VMn₂S₄ (001) surface (space group C2/m), 15.6 Å thin film by HSE06 → computed band gap 0.00 eV